First-principles data

r²SCAN+D3(BJ)-ATM gives Li2SiSe3 [Cc, monoclinic] (with the lattice vectors of Li2SiS3) a calculated bandgap energy of 2.68 eV.

DFT-PBEsol gives Ag2LuGaSe2Te2 [C2, monoclinic] a ΔEf of -0.53 eV/atom.

DFT-HSE06 predicts that Sr2Au [I4/mmm, tetragonal] has a bulk modulus B0 of 22 GPa.

DFT-PBEsol gives In3GaP2Sb2 [Cm] a lowest optical phonon frequency at Γ (imaginary shown as negative) of 32.37 cm^-1.

DFT-r2SCAN gives MoPAs [Cmc21, orthorhombic] (-2.25% biaxial strain parallel to (001), zero out-of-plane strain) a lowest optical phonon frequency at Γ (imaginary shown as negative) of 153.7 cm^-1.

DFT-r2SCAN gives Ga5N2P3 [R3m, rhombohedral] a lowest optical phonon frequency at Γ (imaginary shown as negative) of 62.26 cm^-1.

rVV10 predicts that ZrSnPtS6 [P3m1, trigonal] (+1.5% [1-100]/[0001] shear strain) (remark: without LO-TO splitting) has a highest optical phonon frequency at Γ of 339 cm^-1.

DFT-PBEsol predicts that CsH2N [Cm, monoclinic] has an atomic volume of 18.2 Å³ per atom.

HSE12s predicts that LuPdCuSn [F-43m, cubic] has a lowest optical phonon frequency at Γ (imaginary shown as negative) of 95.92 cm^-1.

PET-OMat-S (machine-learned potential) gives WSiGe [P3212, trigonal] a Hill shear modulus of 105.8 GPa, a Hill-averaged Young's modulus of 267.2 GPa, a c11 of 330.1 GPa, a c12 of 76.74 GPa, a c13 of 142.6 GPa and a c33 of 312.9 GPa.

DFT-HSE06 gives Ga2O3 [R3m, rhombohedral] a calculated min. direct gap of 3.723 eV. Experiment gives Ga2O3 (β, monoclinic, C2/m) a smallest direct gap of 4.76 eV.

HSE03 gives Ga3B2NAs4 [R3m, rhombohedral] a calculated bandgap energy of 0.00 eV.